Computed values

Calculations on a slab model of the (110) surface of LuCd (approximately 13 Å thick, with Pd on the outermost Cd sites) with HSE06 yield an average DOS within approximately ±0.2 eV of the Fermi level of 0.510 states/eV per atom.

With MGGAC, we obtain for a free-standing 2D crystal of Ta2CrSe6 [C2/m, monoclinic] (2-layer stack) an average DOS within approximately ±0.2 eV of the Fermi level of 0.291 states/eV per atom, a spin polarisation of the electronic states near the Fermi level of -46.62 % and a maximum local spin moment of 2.947 Bohr magnetons.

With HSE06, we obtain for the (110) facet of NbAuAl [I4mm, tetragonal] (8.4 Å thick film) an average DOS within approximately ±0.2 eV of the Fermi level of 0.437 states/eV per atom.

Calculations on the (110) facet of AuAgIn [I4mm, tetragonal] (11.2 Å thick film) with OFR2 yield an average DOS within approximately ±0.2 eV of the Fermi level of 0.250 states/eV per atom.

Calculations on the (10-11) facet of Au4InGa2 [R-3m, rhombohedral] (7.3 Å thick film) with HSE06 yield an average DOS within approximately ±0.2 eV of the Fermi level of 0.333 states/eV per atom.

Calculations on the (110) facet of MgY2Ag [P4/mmm, tetragonal] (5.2 Å thick film) with r2SCAN+SOC yield an average DOS within approximately ±0.2 eV of the Fermi level of 1.216 states/eV per atom.

With r²SCAN, we obtain for the (010) facet of Au5Zn2Al2 [C2/m, monoclinic] (6.5 Å thick film) an average DOS within approximately ±0.2 eV of the Fermi level of 0.318 states/eV per atom.

With HSE06, we obtain for a (110) film of LaAu2 (about 8 Å thick) an average DOS within approximately ±0.2 eV of the Fermi level of 0.579 states/eV per atom.

Calculations on the (11-20) surface of HgAsP [P3m1] (10.5 Å film) with mBEEF yield an average DOS within approximately ±0.2 eV of the Fermi level of 0.114 states/eV per atom.

With PBEsol, we obtain for Ag2HgGeSeTe3 [Cm] an average DOS within approximately ±0.2 eV of the Fermi level of 0.089 states/eV per atom.

Calculations on Sc2Ni2Si [C2/c] with HSE06 yield an average DOS within approximately ±0.2 eV of the Fermi level of 0.451 states/eV per atom.

Calculations on the (010) facet of ZrPdSn [Pnma, orthorhombic] (6.8 Å thick film) with PBEsol yield an average DOS within approximately ±0.2 eV of the Fermi level of 0.959 states/eV per atom.

Calculations on TiTaW [P3m1, trigonal] with r2SCAN+D3(BJ) yield an average DOS within approximately ±0.2 eV of the Fermi level of 0.998 states/eV per atom and an average band velocity magnitude at EF of 3.528 10⁵ m/s.

Calculations on the (110) facet of TaPd [P4/nmm, tetragonal] (11.6 Å thick film) with r²SCAN yield an average DOS within approximately ±0.2 eV of the Fermi level of 0.697 states/eV per atom.

With vdW-DF-cx, we obtain for Au3Cu2 [C2/m, monoclinic] an average DOS within approximately ±0.2 eV of the Fermi level of 0.286 states/eV per atom.

With HISS, we obtain for the (100) facet of Sc5GeTe5 [C2/m, monoclinic] (6.0 Å thick film) an average DOS within approximately ±0.2 eV of the Fermi level of 0.267 states/eV per atom.

Calculations on the (100) facet of SrHfPt [P4/nmm, tetragonal] (4.7 Å thick film) with LDA yield an average DOS within approximately ±0.2 eV of the Fermi level of 0.978 states/eV per atom.

Calculations on the (110) surface of MnP-type IrSi [Pnma] (5.6 Å film) with HSE06 yield an average DOS within approximately ±0.2 eV of the Fermi level of 0.415 states/eV per atom.

Calculations on the (110) surface of CaZrIr2 [P4/mmm] (9.1 Å film) with HSE06 (remark: doubtful) yield an average DOS within approximately ±0.2 eV of the Fermi level of 0.586 states/eV per atom.

With r²SCAN, we obtain for the (001) facet of LaRhSi2 [Cmcm, orthorhombic] (8.4 Å thick film) an average DOS within approximately ±0.2 eV of the Fermi level of 0.529 states/eV per atom.

With HSE06, we obtain for the (100) facet of CaSc2Zn9 [C2/m, monoclinic] (8.5 Å thick film) an average DOS within approximately ±0.2 eV of the Fermi level of 0.520 states/eV per atom.

Calculations on the (100) facet of BaSr2Zn4 [Immm, orthorhombic] (6.6 Å thick film) with r2SCAN+SOC yield an average DOS within approximately ±0.2 eV of the Fermi level of 0.774 states/eV per atom.

With WC, we obtain for RhCoAl2 [Fm-3m, cubic] an average DOS within approximately ±0.2 eV of the Fermi level of 0.400 states/eV per atom and an average band velocity magnitude at EF of 3.787 10⁵ m/s.

Calculations on TiPd [P4/mmm, tetragonal] with rev-vdW-DF2 yield an average DOS within approximately ±0.2 eV of the Fermi level of 1.168 states/eV per atom and an average band velocity magnitude at EF of 3.742 10⁵ m/s.

With r2SCAN+D3(BJ)-ATM, we obtain for the (101) surface of Sc3Ir2Zn [P4/mmm] (6.1 Å film) (remark: doubtful) an average DOS within approximately ±0.2 eV of the Fermi level of 0.967 states/eV per atom.

With N12, we obtain for the (10-11) surface of Ta7Cr6 [R-3m] (12.6 Å film) an average DOS within approximately ±0.2 eV of the Fermi level of 1.085 states/eV per atom.

Calculations on the (100) surface of Pt5Cu2Ga [Pbam] (5.4 Å film) with BEEF-vdW yield an average DOS within approximately ±0.2 eV of the Fermi level of 0.928 states/eV per atom.

With HSE06+D3(BJ), we obtain for a free-standing 2D crystal of Ta2BSe2 [R-3m, rhombohedral] (1-layer-thick film) an average DOS within approximately ±0.2 eV of the Fermi level of 0.258 states/eV per atom.

With r²SCAN, we obtain for the (110) surface of Ta2VFe [Fm-3m] (8.7 Å film) an average DOS within approximately ±0.2 eV of the Fermi level of 1.134 states/eV per atom.

With r2SCAN+rVV10, we obtain for the (010) facet of TaRh2 [Cmmm, orthorhombic] (17.9 Å thick film) an average DOS within approximately ±0.2 eV of the Fermi level of 0.506 states/eV per atom.

Calculations on the (001) surface of La2NiAgZn [P21/m] (20.7 Å film) with r²SCAN yield an average DOS within approximately ±0.2 eV of the Fermi level of 0.720 states/eV per atom.

Calculations on a slab model of the (100) surface of Ir2CoNi (approximately 7 Å thick, with Fe on the outermost Co sites) with r²SCAN (remark: doubtful) yield an average DOS within approximately ±0.2 eV of the Fermi level of 1.011 states/eV per atom and a spin polarisation of the electronic states near the Fermi level of -23.57 %.